* titanium disilicide (TiSi2) (Cmcm), Pd diffusing by the vacancy mechanism, replacing silicon, paired with a silicon vacancy, with a < c < b: DFT (r2SCAN) Q_Bader(Pd), lowest-energy state -0.91 e, Pd magnetic moment in the lowest-energy configuration 0 μ_B, defect relaxation volume in the ground state -0.8 Å^3, nearest palladium-silicon separation in the lowest-energy state 2.47 angstrom, nearest palladium-titanium separation in the lowest-energy state 2.72 angstrom